aniline adsorbed on α-cristobalite SiO2(101) with 2.4 OSiMe3 and 2.4 OH per nm², molecular adsorbate, areal density 0.61 nm⁻²; r²SCAN+rVV10 (remark: distant slab atoms move, so it may depend on the cell's size; one of several forms of this termination); adsorption-induced deformation energy of the surface 0.20 eV; deformation energy of the adsorbate 0.05 eV; interaction energy of the deformed adsorbate and surface -1.09 eV; ΔE_c,nl on adsorption (nonlocal dispersion term) -0.40 eV